With PBEsol, we obtain for neutral silicon on the gallium site in yttrium gallium silicide Y$_{2}$GaSi$_{2}$ [P4/mbm] (30-atom simulation cell) a DOS within ~0.4 eV of E$_{F}$ of 0.372 states/eV per atom.
Calculations on the (11-20) surface of Sc2Zr3Zn2 [R3m] (7.2 Å film) with SevenNet-l3i5 (machine-learned potential) yield a surface formation energy of 0.9 J m-2.